Simulation summary

formula; functional; remark; result
cyclo[C(CHCH2)CHCHCHCHCH] adsorbed on Mo(110); rev-vdW-DF2; -; "ΔE_ZPE upon adsorption -0.12 eV; net adsorbate charge (Bader partitioning of the electron density) -1.38 e; work function change upon adsorption at one adsorbate per 1.12 nm² -0.83 eV; highest harmonic wavenumber of the adsorbate 3069 cm^-1"
Al(CH3)2Cl surface species on an Al3Ta(110) slab with aluminum termination; rev-vdW-DF2; -; "ΔE_ZPE upon adsorption 0.01 eV; net adsorbate charge (Bader partitioning of the electron density) -0.85 e; work function change upon adsorption at one adsorbate per 1.4 nm² 0.08 eV; highest harmonic wavenumber of the adsorbate 3001 cm^-1"
AlBr on the mixed aluminum/scandium-terminated Al3Sc (111) surface; rev-vdW-DF2; -; "ΔE_ZPE upon adsorption 0.04 eV; net adsorbate charge (Bader partitioning of the electron density) -0.18 e; work function change upon adsorption at one adsorbate per 1.16 nm² 0.48 eV; highest harmonic wavenumber of the adsorbate 433 cm^-1"
cyclo[C(CHCH3)CHCHCHCH] surface species on nickel (111); rev-vdW-DF2; -; "ΔE_ZPE upon adsorption -0.02 eV; net adsorbate charge (Bader partitioning of the electron density) -0.34 e; work function change upon adsorption at one adsorbate per 0.85 nm² -1.24 eV; highest harmonic wavenumber of the adsorbate 3090 cm^-1"
BBr3/W(110) adsorption system; rev-vdW-DF2; some starts fell apart, so it may be short-lived; "ΔE_ZPE upon adsorption 0.01 eV; net adsorbate charge (Bader partitioning of the electron density) -0.09 e; work function change upon adsorption at one adsorbate per 1.14 nm² -0.73 eV; highest harmonic wavenumber of the adsorbate 798 cm^-1"
SiF3I adsorbed on Si-terminated hexagonal MoSi2(10-11); rev-vdW-DF2; -; "ΔE_ZPE upon adsorption 0.02 eV; net adsorbate charge (Bader partitioning of the electron density) -0.03 e; work function change upon adsorption at one adsorbate per 1.07 nm² 0.07 eV; highest harmonic wavenumber of the adsorbate 947 cm^-1"
IrH(PF3)4 on the mixed aluminum/iridium-terminated IrAl (110) surface; rev-vdW-DF2; -; "ΔE_ZPE upon adsorption 0 eV; net adsorbate charge (Bader partitioning of the electron density) -0.14 e; work function change upon adsorption at one adsorbate per 1.79 nm² -0.15 eV; highest harmonic wavenumber of the adsorbate 1911 cm^-1"
CpH adsorbed on Ru(10-11); rev-vdW-DF2; some starts fell apart, so it may be short-lived; "ΔE_ZPE upon adsorption -0.06 eV; net adsorbate charge (Bader partitioning of the electron density) -0.51 e; work function change upon adsorption at one adsorbate per 0.93 nm² -1.01 eV; highest harmonic wavenumber of the adsorbate 3050 cm^-1"
Al(CH3)F2 surface species on a RuAl(100) slab with aluminum termination; rev-vdW-DF2; -; "ΔE_ZPE upon adsorption 0.02 eV; net adsorbate charge (Bader partitioning of the electron density) -0.45 e; work function change upon adsorption at one adsorbate per 1.07 nm² 0.38 eV; highest harmonic wavenumber of the adsorbate 2994 cm^-1"
adsorbed SiHF3 on Si-terminated tetragonal WSi2(112); rev-vdW-DF2; -; "ΔE_ZPE upon adsorption 0.01 eV; net adsorbate charge (Bader partitioning of the electron density) -0.05 e; work function change upon adsorption at one adsorbate per 1.24 nm² 0.26 eV; highest harmonic wavenumber of the adsorbate 2271 cm^-1"
BHCl2/Rh(111) adsorption system; rev-vdW-DF2; -; "ΔE_ZPE upon adsorption -0.03 eV; net adsorbate charge (Bader partitioning of the electron density) -0.22 e; work function change upon adsorption at one adsorbate per 1.01 nm² -0.21 eV; highest harmonic wavenumber of the adsorbate 1709 cm^-1"
CH3C(CH2)OH/Ir(211) adsorption system; rev-vdW-DF2; -; "ΔE_ZPE upon adsorption 0.03 eV; net adsorbate charge (Bader partitioning of the electron density) 0.00 e; work function change upon adsorption at one adsorbate per 1.09 nm² -0.76 eV; highest harmonic wavenumber of the adsorbate 3488 cm^-1"
CH3CHCH2 surface species on a NiSi2(111) slab with silicon termination; rev-vdW-DF2; -; "ΔE_ZPE upon adsorption 0.05 eV; net adsorbate charge (Bader partitioning of the electron density) -1.11 e; work function change upon adsorption at one adsorbate per 1.15 nm² -0.31 eV; highest harmonic wavenumber of the adsorbate 2991 cm^-1"
cyclo[C(CH3)(SiCl3)CHCHCHCH]* on Si-terminated PtSi(011) (lattice axes b < a < c); rev-vdW-DF2; -; "ΔE_ZPE upon adsorption 0.02 eV; net adsorbate charge (Bader partitioning of the electron density) -1.05 e; work function change upon adsorption at one adsorbate per 1.58 nm² -0.18 eV; highest harmonic wavenumber of the adsorbate 3110 cm^-1"
MoCl5 surface species on a Mo3Si(110) slab with silicon termination; rev-vdW-DF2; -; "ΔE_ZPE upon adsorption 0.03 eV; net adsorbate charge (Bader partitioning of the electron density) -1.54 e; work function change upon adsorption at one adsorbate per 1.35 nm² 0.91 eV; highest harmonic wavenumber of the adsorbate 333 cm^-1"
HCN on the mixed silicon/titanium-terminated Ti5Si3 (0001) surface; rev-vdW-DF2; the program warned about an electronic state; "ΔE_ZPE upon adsorption 0.07 eV; net adsorbate charge (Bader partitioning of the electron density) -1.84 e; work function change upon adsorption at one adsorbate per 1.44 nm² -0.09 eV; highest harmonic wavenumber of the adsorbate 2979 cm^-1"